First-principles data

r²SCAN + defect scattering theory predicts that the complex formed by a H interstitial defect and a vacancy on the Al sublattice in CuAl2 (#140) (remark: not checked against measurements) has an average residual resistivity per at.% over crystal directions, dilute limit of 8.16 μΩ cm per at.%, a specific residual resistivity along the a axis (dilute limit) of 8.62 μΩ cm per at.% and a c-axis residual resistivity per atomic percent in the dilute limit of 7.22 μΩ cm per at.%.